r2SCAN run on tetragonal OsSn₂ (space group No. 140), uniaxial [100] strain of +3% (remark: doubtful) finished: density = 11.81 g/cm³
r2SCAN run on Sc3Ag3VSe8 (space group R-3m) finished: density = 5.571 g/cm³, mean distance to the nearest neighbour = 2.681 Å, lattice constant a = 7.678 Å, lattice constant c = 19.99 Å, mean distance from the V site to its 6 nearest neighbours = 2.595 Å
PBEsol run on tetragonal Co₄PdSi₅ (space group No. 83) finished: density = 7.230 g/cm³, mean distance to the nearest neighbour = 2.373 Å, lattice constant a = 6.449 Å, lattice constant c = 2.665 Å, mean distance from the Pd site to its 14 nearest neighbours = 2.674 Å
PBEsol run on tetragonal AlIn₂Mn₅ (space group No. 139) finished: density = 7.983 g/cm³, mean distance to the nearest neighbour = 2.577 Å, lattice constant a = 3.954 Å, lattice constant c = 14.14 Å, mean distance from the In site to its 8 nearest neighbours = 2.799 Å
PBEsol run on hexagonal Nb₂Sn (space group No. 194) finished: density = 9.056 g/cm³, mean distance to the nearest neighbour = 2.780 Å, lattice constant a = 4.791 Å, lattice constant c = 5.617 Å, mean distance from the Nb site to its first shell of neighbours = 3.015 Å
r2SCAN run on KPbTa2O6 (space group Fm-3m), +2% uniaxial strain along [110] finished: density = 8.900 g/cm³, mean distance to the nearest neighbour = 2.175 Å, shortest distance from Pb to its first shell of neighbours = 2.817 Å, longest distance from Pb to its first shell of neighbours = 2.903 Å, mean transverse strain = -0.635 %
r2SCAN+rVV10 run on As2NbTe3 (space group P-3m1) finished: density = 6.766 g/cm³, mean distance to the nearest neighbour = 2.774 Å, lattice constant a = 3.661 Å, lattice constant c = 26.45 Å, mean distance from the Nb site to its 3 nearest neighbours = 2.805 Å
r2SCAN run on orthorhombic PSeSiTeY₄ (space group No. 74), C2/m ordering, 100% unlike pairs finished: density = 5.045 g/cm³, mean distance to the nearest neighbour = 2.902 Å, lattice constant a = 8.312 Å, lattice constant b = 11.79 Å, lattice constant c = 8.347 Å
r2SCAN run on orthorhombic AgGaNi₄ (space group No. 65) finished: density = 9.513 g/cm³, mean distance to the nearest neighbour = 2.479 Å, lattice constant a = 3.741 Å, lattice constant b = 10.35 Å, lattice constant c = 3.717 Å, mean distance from the Ni site to its 14 nearest neighbours = 2.688 Å
PBEsol run on MgMnCl6 (space group P312) finished: density = 2.959 g/cm³, mean distance to the nearest neighbour = 2.292 Å, lattice constant a = 5.882 Å, lattice constant c = 5.467 Å, mean distance from the Cl site to its 2 nearest neighbours = 2.390 Å
r2SCAN run on Hg2Sn2P3Sb (space group C2) finished: density = 6.418 g/cm³, mean distance to the nearest neighbour = 2.578 Å, lattice constant a = 13.36 Å, lattice constant b = 6.061 Å, lattice constant c = 6.094 Å, β of the conventional cell = 116.5 °
r2SCAN run on orthorhombic GeNi₃PdRu₂Si₂ (space group No. 40) finished: density = 9.153 g/cm³, mean distance to the nearest neighbour = 2.334 Å, lattice constant a = 7.440 Å, lattice constant b = 10.11 Å, lattice constant c = 5.921 Å
PBEsol run on rhombohedral O₂SiV (space group No. 166) finished: density = 4.845 g/cm³, mean distance to the nearest neighbour = 1.850 Å, lattice constant a = 2.677 Å, lattice constant c = 18.39 Å, mean distance from the Si site to its 2 nearest neighbours = 1.801 Å
r2SCAN run on Cs2O (space group Pnnm) finished: density = 4.730 g/cm³, mean distance to the nearest neighbour = 2.844 Å, lattice constant a = 6.354 Å, lattice constant b = 7.202 Å, lattice constant c = 4.324 Å, shortest distance from Cs to another atom = 2.844 Å; vs observed: Cs2O (hexagonal, R-3m): density 4.65 g/cm³ (298 K)
r2SCAN run on Cu3AgCd2Si2O4Te4 (space group C2) finished: density = 5.133 g/cm³, mean distance to the nearest neighbour = 2.072 Å, lattice constant a = 8.648 Å, lattice constant b = 9.579 Å, lattice constant c = 9.401 Å, β of the conventional cell = 106.5 °
HSE06 run on PbHfS3 (space group R3c) finished: density = 6.732 g/cm³, mean distance to the nearest neighbour = 2.582 Å, lattice constant a = 6.919 Å, lattice constant c = 17.20 Å, shortest distance from Pb to another atom = 2.951 Å; vs observed: PbHfS3 (orthorhombic, Pnma): density 6.84 g/cm³ (X-ray density)
PBEsol run on orthorhombic Cu₂GaMnSe₄ (space group No. 39) (remark: not the ground state) finished: density = 5.501 g/cm³, mean distance to the nearest neighbour = 2.382 Å, lattice constant a = 7.809 Å, lattice constant b = 7.821 Å, lattice constant c = 11.22 Å
r2SCAN run on CoAu3C6N6 (space group P-31m) (remark: doubtful: two programs disagree under PBEsol) finished: density = 4.524 g/cm³, lattice constant a = 6.991 Å, lattice constant c = 6.989 Å, mean distance from the Au site to its 2 nearest neighbours = 1.954 Å
r2SCAN run on cubic Li₂O₈Ti₃Zn (space group No. 198), ε_biax = +0.8% in the (001) plane finished: density = 3.977 g/cm³, mean distance to the nearest neighbour = 1.920 Å, shortest distance from Ti to its first shell of neighbours = 1.858 Å, longest distance from Ti to its first shell of neighbours = 2.082 Å, strain normal to the (001) plane = -0.834 %; vs observed: unstrained Li2O8Ti3Zn (ordered spinel, P4332): density 3.97 g/cm³ (X-ray density)
r2SCAN+D3(BJ) run on orthorhombic Li₄P₂Pb (space group No. 65) finished: density = 4.043 g/cm³, lattice constant a = 4.806 Å, lattice constant b = 10.63 Å, lattice constant c = 4.773 Å, mean distance from the Pb site to its 16 nearest neighbours = 3.264 Å
r2SCAN run on PbSbAsO6 (space group P312) finished: density = 6.718 g/cm³, mean distance to the nearest neighbour = 1.947 Å, lattice constant a = 5.114 Å, lattice constant c = 5.456 Å, mean distance from the Pb site to its 6 nearest neighbours = 2.562 Å
PBEsol run on tetragonal As₂O₂Te (space group No. 139) finished: density = 6.651 g/cm³, mean distance to the nearest neighbour = 2.329 Å, lattice constant a = 3.635 Å, lattice constant c = 11.70 Å, mean distance from the As site to its 4 nearest neighbours = 2.124 Å
r2SCAN run on RuCuZn2 (space group Fm-3m) finished: density = 9.475 g/cm³, mean distance to the nearest neighbour = 2.562 Å, lattice constant a = 5.916 Å, shortest distance from Ru to another atom = 2.562 Å
HSE06 run on orthorhombic Ag₂GeS₂Se₂Zn (space group No. 42) finished: density = 5.117 g/cm³, mean distance to the nearest neighbour = 2.370 Å, lattice constant a = 7.672 Å, lattice constant b = 7.913 Å, lattice constant c = 12.31 Å, mean distance from the Zn site to its 4 nearest neighbours = 2.443 Å
r2SCAN run on orthorhombic IrNi₃ (space group No. 71) finished: density = 13.21 g/cm³, mean distance to the nearest neighbour = 2.436 Å, lattice constant a = 2.662 Å, lattice constant b = 4.196 Å, lattice constant c = 8.287 Å, mean distance from the Ni site to its first shell of neighbours = 2.596 Å
PBEsol run on monoclinic AlLaO₈Ta₂ (space group No. 3) finished: density = 7.542 g/cm³, mean distance to the nearest neighbour = 1.954 Å, lattice constant a = 4.939 Å, lattice constant b = 5.660 Å, lattice constant c = 5.172 Å, β of the conventional cell = 92.95 °
r2SCAN run on hexagonal Pt₅Sc (space group No. 191) finished: density = 16.08 g/cm³, mean distance to the nearest neighbour = 2.705 Å, lattice constant a = 5.221 Å, lattice constant c = 4.463 Å, mean distance from the Sc site to its 6 nearest neighbours = 3.014 Å
rev-vdW-DF2 run on InC4Se2F2 (space group P-1) finished: density = 4.027 g/cm³, mean distance to the nearest neighbour = 1.645 Å, lattice constant a = 4.701 Å, lattice constant b = 6.825 Å, lattice constant c = 9.925 Å, mean distance from the Se site to its first shell of neighbours = 1.927 Å
r2SCAN run on orthorhombic CeFeGa₂ (space group No. 63) finished: density = 7.750 g/cm³, mean distance to the nearest neighbour = 2.540 Å, lattice constant a = 3.731 Å, lattice constant b = 18.80 Å, lattice constant c = 4.097 Å, mean distance from the Ga site to its first shell of neighbours = 2.499 Å
r2SCAN run on tetragonal AlAu₂SnY (space group No. 129) finished: density = 9.816 g/cm³, mean distance to the nearest neighbour = 2.756 Å, lattice constant a = 4.348 Å, lattice constant c = 11.25 Å, mean distance from the Sn site to its 5 nearest neighbours = 2.714 Å
r2SCAN run on rhombohedral BiHg₂O₆Sb (space group No. 148) finished: density = 9.772 g/cm³, mean distance to the nearest neighbour = 2.080 Å, lattice constant a = 5.781 Å, lattice constant c = 14.58 Å, mean distance from the Hg site to its 3 nearest neighbours = 2.217 Å
r2SCAN+D3(BJ) run on rhombohedral As₄STe₂ (space group No. 166) finished: density = 5.678 g/cm³, mean distance to the nearest neighbour = 2.684 Å, lattice constant a = 3.840 Å, lattice constant c = 40.33 Å, mean distance from the As site to its first shell of neighbours = 2.678 Å